When a freestanding ZrO2 membrane with (010) faces and 6 cation layers, derived from the monoclinic P21/c polymorph (each surface carrying 2 added H2O per 27 Å²) is calculated with LDA on r²SCAN+rVV10 geometries (remark: the same calculation in r2SCAN+rVV10 missed its lab check), the surface energy (mean of both faces, relative to the crystal and free H2O at 0 K) is -0.48 J/m2 and the energy change from the bare film (per H2O taken up, negative if favorable) is -1.727 eV. When a free-standing (111) film of 5 cation layers cut from polar orthorhombic (Pca21) Hf0.5Zr0.5O2 (polar axis c, Hf and Zr in alternate planes, with 4 H2O taken up on each face and 1 × (H⁺ taken off on the positive face and H⁺ added on the negative face) per 45 Å² cell) is calculated with LDA on r²SCAN+rVV10 geometries (remark: not checked against measurements), the surface energy (mean of both faces, relative to the crystal and free H2O at 0 K) is -0.73 J/m2, the energy relative to the bulk monoclinic (P21/c) phase and free H2O at 0 K is -164.6 meV per cation, the energy of the crystal that it was cut from relative to the bulk monoclinic (P21/c) phase is 43.3 meV per cation and the energy change from the bare film (per cell, taking up H2O, negative if favorable) is -13.169 eV. When a substrate-free HfO2 film 8 cation layers thick, cut parallel to the (112) plane of the tetragonal P42/nmc crystal (bare slab, Miller indices for a 3.6 × 3.6 × 5.2 Å cell) is calculated with HSE06 on r²SCAN+rVV10 geometries (remark: not checked against measurements; it may have no barrier to the lower form; only metastable), the surface energy (mean of both faces) is 1.69 J/m2, the energy relative to the bulk monoclinic (P21/c) phase is 633.4 meV per cation and the magnitude of the difference between its faces' vacuum levels is 0.03 eV.